DFT results

[DFT-PBEsol] LaY2NC2 [P-3m1], (0001) biaxial strain, ε = -1%: volume per atom = 16 Å³/atom
[DFT (LDA)] CaPdAu4 [F-43m]: volume per atom = 19 Å³/atom
[PET-OMAD-S (machine-learned potential)] Ti4PtZn [Cmmm]: volume per atom = 16 Å³/atom
[DFT (r2SCAN)] HfNbCN [P-6m2]: volume per atom = 11 Å³/atom